Computed values

* clean RuAl(110) surface, surface Ru atom (bonded to 6 Al and 4 Ru, and to C and Ga of the adsorbate; 0.2 Å above the adsorbate-free surface's top heavy atom; one of 2 alike) beside intact adsorbed GaMe3, coverage 1.00 per nm²: PBEsol ΔSCF on r²SCAN+rVV10 geometries (remark: its lab check passed, but had no case like this; at best metastable, as a reacted form is lower) core-level Ru 3d5/2 binding-energy shift (relative to the substrate's own line) 0.13 eV